{"compound": "Ca2MgPt2", "space_group": "Immm, no. 71", "system": "(100) facet, 6.4 Å film", "method": "PBEsol", "electron work function [eV]": 3.6}
{"compound": "PdAu3Cu2In3", "space_group": "P-62m", "system": "(10-10) surface, 19.8 Å film", "method": "r2SCAN+SOC", "electron work function [eV]": 4.8}